Simulation summary

DFT-r2SCAN run on BaCO3 [R3m] finished: electron mass (in the ab plane) = 1.1 m_e, electron mass (along c) = 1.3 m_e
r2SCAN+rVV10 run on ThTlLiSe3 [Cmcm] finished: electron mass (along a) = 0.53 m_e, electron mass (along b) = 0.79 m_e, electron mass (along c) = 2.1 m_e